Computed values

## wurtzite AlN with Be on 25% of the cation sites and Sn on 25% of the cation sites, stress-free, one quasi-random Al24Be12Sn12N48 cell, single domain
PBEsol results
remark: not checked against measurements
elastic modulus C11: 304 GPa
elastic modulus C12: 108 GPa
elastic modulus C13: 103 GPa
elastic modulus C33: 305 GPa
elastic modulus C44: 90 GPa

## polar Pca2₁ phase of ZrO2 with 6.25 cat.% La and F on 3.12% of anion sites, mechanically free, single Zr30La2O62F2 SQS, monodomain, long axis as 1, polarization as 3, sign of P taken from the fluorite reference
r²SCAN+rVV10 results
remark: not checked against measurements
elastic modulus C11: 335 GPa
elastic modulus C22: 369 GPa
elastic modulus C33: 359 GPa
elastic modulus C23: 129 GPa
elastic modulus C13: 106 GPa
elastic modulus C12: 138 GPa

## polar orthorhombic (Pca21) Hf0.5Zr0.5O2 with Nd on 12.5% of the cation sites and compensating vacancies on 3.12% of the O sites, stress-free, one quasi-random Hf14Zr14Nd4O62 cell, single domain, axis 1 the long one and 3 along the polarization as counted from fluorite
r²SCAN results
remark: not checked against measurements
elastic modulus C11: 301 GPa
elastic modulus C22: 358 GPa
elastic modulus C33: 362 GPa
elastic modulus C23: 128 GPa
elastic modulus C13: 105 GPa
elastic modulus C12: 131 GPa

## polar orthorhombic (Pca21) HfO2 with uncompensated vacancies on 3.12% of the O sites, (001) film at +2% biaxial strain, Hf32O62 cell, single domain, axis 1 the long one and 3 along the polarization as counted from fluorite
LDA results
remark: not checked against measurements
elastic modulus C11: 340 GPa
elastic modulus C22: 379 GPa
elastic modulus C33: 325 GPa
elastic modulus C23: 112 GPa
elastic modulus C13: 99 GPa
elastic modulus C12: 117 GPa

## polar orthorhombic (Pca21) Hf0.5Zr0.5O2 with Gd on 6.25% of the cation sites and compensating vacancies on 1.56% of the O sites, (111) film at +1% biaxial strain, one quasi-random Hf15Zr15Gd2O63 cell, single domain, axis 1 the long one and 3 along the polarization as counted from fluorite
r²SCAN results
remark: not checked against measurements
elastic modulus C11: 315 GPa
elastic modulus C22: 371 GPa
elastic modulus C33: 370 GPa
elastic modulus C23: 117 GPa
elastic modulus C13: 91 GPa
elastic modulus C12: 118 GPa

## polar orthorhombic (Pca21) HfO2 with Al on 12.5% of the cation sites and compensating vacancies on 3.12% of the O sites, (001) film at 0% biaxial strain, one quasi-random Hf28Al4O62 cell, single domain, axis 1 the long one and 3 along the polarization as counted from fluorite
r²SCAN results
remark: not checked against measurements; a more distorted form of the stress-free polar phase is lower
elastic modulus C11: 247 GPa
elastic modulus C22: 372 GPa
elastic modulus C33: 341 GPa
elastic modulus C23: 122 GPa
elastic modulus C13: 53 GPa
elastic modulus C12: 110 GPa

## wurtzite Al0.75Sc0.25N with Zr on 6.25% of the cation sites and compensating vacancies on 2.08% of the cation sites, (0001) film at +1% biaxial strain, one quasi-random Al32Sc12Zr3N48 cell, single domain
LDA results
remark: not checked against measurements
elastic modulus C11: 293 GPa
elastic modulus C12: 154 GPa
elastic modulus C13: 134 GPa
elastic modulus C33: 174 GPa
elastic modulus C44: 111 GPa

## polar orthorhombic HfO2 (space group Pca2_1) with 12.5% of the cations replaced by In and 12.5% by Ta, mechanically free, single Hf24In4Ta4O64 SQS, monodomain, long axis as 1, polarization as 3, sign of P taken from the fluorite reference
LDA results
remark: not checked against measurements
elastic modulus C11: 386 GPa
elastic modulus C22: 400 GPa
elastic modulus C33: 384 GPa
elastic modulus C23: 138 GPa
elastic modulus C13: 119 GPa
elastic modulus C12: 159 GPa